DFT results

α-PbO (+0.8% strain applied along the [100] axis) was studied in r2SCAN+rVV10, where its E$_{strained}$ − E$_{unstrained}$ equals 0.005 meV per atom and its uniaxial stress (tension positive) equals 0.011 GPa.
trigonal InGa$_5$As$_6$ (P31m) (+3% strain applied along the [11-20] axis) was studied in DFT-PBEsol, where its E$_{strained}$ − E$_{unstrained}$ equals 6.694 meV per atom and its uniaxial stress (tension positive) equals 2.987 GPa.